{"compound": "Rb2Ca2Si3O9", "space_group": "Pc", "method": "r2SCAN meta-GGA", "atomic volume [Å³ per atom]": 16}